a-Al$_2$O$_3$ slab with 7.2 surface OH per nm², full inhibitor layer of ethanethiol (bound by EtSH + OH* → C2H5S* + H2O), 4.5 molecules per nm² in a 1.11 nm² surface cell by optB88-vdW//r²SCAN+rVV10 (remark: r2SCAN+rVV10 missed its lab check on layers' densities and losses; one patch of a glass that a learned potential made; the full layer is unfavourable at 200 °C and 100 Pa; the slab has a lower form) -> mean ΔE$_{rxn}$ per molecule 0.10 eV, ΔE for re-adding the most weakly bound molecule to the layer 0.05 eV
indium gallium zinc oxide (InGaZnO$_4$) (P2/m, No. 10), $\mathrm{V_{Ga}}$-$\mathrm{Hf_{In}}$ associate, Ga and Zn ordered in rows, charge -1, spin 1/2, on the In site with 6 O at a mean 2.19 Å, about C1 symmetry, nucleus: O with 2 Ga at 1.89 to 1.91 Å and 1 Zn at 2.00 Å, 2.59 Å from the atom with the most spin by HSE06 -> Fermi contact hyperfine coupling a$_{iso}$ of ¹⁷O -7.24 MHz, electron–nuclear dipolar coupling constant T for ¹⁷O (A∥ = A$_{iso}$ + 2T) -6.91 MHz, ¹⁷O NQCC 4.99 MHz, EFG asymmetry (V$_{xx}$ − V$_{yy}$)/V$_{zz}$ 0.55, ∫(ρ↑ − ρ↓) dV over the atom's Voronoi cell 0.035 electrons, site-projected net spin of s character (PAW sphere) 0.001 electrons
a single Cl adatom on Al(111) by r²SCAN+rVV10 (remark: not checked against measurements) -> adsorption energy relative to the free atom (negative = bound) -3.632 eV
(101) surface of α-cristobalite SiO$_2$ with a single-silanol density of 4.9 nm⁻², etch step (*O)SiF3 + MeOH(g) → *OH + SiF3(OCH3)(g) (MeOH breaking the last Si-O back bond; once the site has reacted with 2 HF), 1.63 nm² slab model by HSE06-D3(BJ)//r²SCAN+rVV10 with a CCSD(T) cluster correction (remark: not checked against measurements) -> adsorption energy E$_{ads}$ before reaction (negative = exothermic) -0.74 eV, energy of the separated products relative to the separated reactants 0.30 eV, energy of the adsorbed products relative to the separated reactants -0.32 eV, energy required to desorb the volatile reaction product 0.62 eV
Ni-doped polar orthorhombic ZrO$_2$ (Pca2₁) with Ni on 6.25% of cation sites and charge-compensating vacancies on 3.12% of O sites, fully relaxed, single Zr$_{30}$Ni$_2$O$_{62}$ SQS by HSE06 on r²SCAN+rVV10 geometries (remark: not checked against measurements) -> calculated E$_g$ (counting any defect levels) 4.40 eV
interstitial Ru in amorphous WN, initially placed in the largest voids and relaxed, averaged over sites by RPBE on r²SCAN geometries (remark: the same calculation in r2SCAN missed its lab check; a learned potential made the glass; single hops understate the barrier to diffusion) -> minimum single-hop barrier 1.38 eV, E$_{sol}$ at the TS of the minimum-barrier hop (vs. bulk Ru) 2.37 eV
atomic H adsorbed on Si(111), with one OH on each top Si atom, surface coverage 0.87 /nm² by r²SCAN+rVV10 (remark: not checked against measurements; an idealized termination; a bond of the surface opens) -> adsorbate binding energy E$_b$ (more negative = stronger binding) -1.16 eV, energy of adsorption from half an isolated H$_2$ molecule 1.18 eV
non-crystalline In–Ga–Zn oxide with [In]:[Ga]:[Zn] = 1:1:4, Zn atom (bonded to 4 O; 3.21 Å from the defect) at an O vacancy holding two H (charge +2; as one H on metal and a hydroxyl; the missing O was bonded to 1 Ga and 2 Zn; nearest metals Ga at 1.8 Å, Zn at 1.9 Å, Zn at 2.9 Å, Ga at 3.3 Å and Zn at 3.4 Å) by HSE06 on r²SCAN geometries (remark: such values missed their lab check; a learned potential made the glass; the sign means little, as η is near 1) -> ⁶⁷Zn C_Q -14.4 MHz
gaseous WF2Cl, name: chlorodifluorotungsten by ωB97M-V//ωB97X-D3(BJ) -> contribution of tungsten 5d atomic orbitals to the molecular orbital that loses an electron on vertical ionization 81 %, contribution of fluorine 2p atomic orbitals to the molecular orbital that loses an electron on vertical ionization 16 %, r$_{rms}$ of the orbital vacated on vertical ionisation 1.2 Å
tungsten carbide (WC) (P$\bar{6}$m2, No. 187), point defect $\mathrm{H_{i}}$, ground-state configuration, H adjacent to 3 W and 6 C by r²SCAN -> H Bader charge -0.38 e, volume of the H atom's Bader basin 2.9 Å^3
one Sb atom on free-standing graphene with a divacancy rebuilt as three pentagons and three heptagons, at the transition state for passing through by r²SCAN+rVV10 -> out-of-plane distance from the centre plane of the sheet 0.00 Å, net Bader charge of Sb 1.75 e, Hirshfeld-partitioned spin magnetization on Sb 0.00 μ_B, N↑ − N↓ 0 μ_B, shortest Sb–C interatomic distance 2.00 Å, sheet deformation energy 10.39 eV
the reaction SiBrI* → SiI* + Br* on Si-terminated TiSi(210) (axes b < c < a) by harmonic transition-state theory on rev-vdW-DF2 (remark: this method missed its lab check on barriers) -> log10(k$_1$/s⁻¹), forward step, T = 200 °C 11.3, log10(k$_1$/s⁻¹), forward step, T = 300 °C 11.6, log10(k$_1$/s⁻¹), forward step, T = 400 °C 11.8, log10 of the backward rate constant in site⁻¹ s⁻¹ at 300 °C and unit coverages 12.1
pristine W(110), AlCl3 adsorbed on a full inhibitor layer of (dimethylamino)trimethylsilane (bound by SiMe3(NMe2) → SiC5H14N* + ½ H2; 2.0 per nm²), less one molecule per cell,, slab cell with a surface area of 1.48 nm² by transition-state theory on rev-vdW-DF2//r²SCAN+rVV10 (remark: not checked against measurements; with estimated vibrations) -> Arrhenius activation energy of molecular desorption at 250 °C 2.76 eV, log10(k$_{des}$/s⁻¹) for molecular desorption at 150 °C -16.2, log10(k$_{des}$/s⁻¹) for molecular desorption at 250 °C -9.9, log10(k$_{des}$/s⁻¹) for molecular desorption at 350 °C -5.7
non-crystalline In–Ga–Zn oxide with [In]:[Ga]:[Zn] = 10:1:1, O atom (neighbours Ga at 1.86 Å (which has 4 O), In at 2.08 Å (3 O), In at 2.10 Å (4 O); 3.23 Å from the defect) at an O vacancy holding one H (charge 0; as H on metal; the missing O was bonded to 3 In; nearest metals In at 2.1 Å, In at 2.1 Å, In at 3.1 Å, In at 3.7 Å and Ga at 3.7 Å) by LAK on r²SCAN geometries (remark: a learned potential made the glass; it may ionize in a larger cell; this form is never the stable one in HSE06) -> spin-up minus spin-down s-electron count in the atomic PAW sphere 0.008 electrons, p-electron spin moment of the atom within its PAW sphere 0.038 electrons
gaseous Si(allyl)Me3⁺, doublet, cation of: (allyl)trimethylsilane by ωB97X-D3(BJ) -> minimum center–ligand bond length r(Si–C) 1.847 Å, longest Si–C distance from the central atom to a ligand 3.561 Å, θ$_{min}$(C–Si–C) 114 degrees, maximum C-Si-C angle 115 degrees, smallest C-Si-allyl angle 87 degrees, largest C-Si-allyl angle 125 degrees
tetragonal (P42/nmc) ZrO$_2$ doped with 6.25 at.% Ce (cation basis), on a (111) polar-phase template at +3% epitaxial strain, in its own energetically favored orientation, one Zr$_{30}$Ce$_2$O$_{64}$ quasirandom configuration by GGA-PBEsol (remark: the same calculation in r2SCAN+rVV10 missed its lab check; the tetragonal cell is distorted, and is tetragonal only on average) -> direction-averaged clamped-strain static permittivity 32.5, static κ normal to the film at fixed strain, fourfold axis about 55° off the film normal 28.1, minimum principal static dielectric constant (clamped, constant strain) 22.5, intermediate principal low-frequency dielectric constant at constant strain, ionic plus electronic 32.9, largest principal static ε$_r$ at constant strain 42.1